Simulation summary

At the EV93 level, MnPd6In (space group Cmcm) shows a magnetization M of 0.59 μB per atom. According to PET-MAD-S 1.6 (machine-learned potential), SrTa2P2O11 (space group Cm) has a volume per atom of 13.8 A^3/atom. According to DFT-r2SCAN, ScAg3As2O8 (space group C2/m) (+0.8% biaxial strain in the (100) plane) (remark: doubtful) has a harmonic mean of the directional hole effective masses of 3.598 m_e. According to DFT-PBEsol, CuSiF6 (space group R-3) has a density of states N(E) averaged over approximately EF ± 0.2 eV of 0.663 states/eV per atom, a spin polarization near the Fermi level of -100 % and a highest spin moment of any atom of 0.780 Bohr magnetons.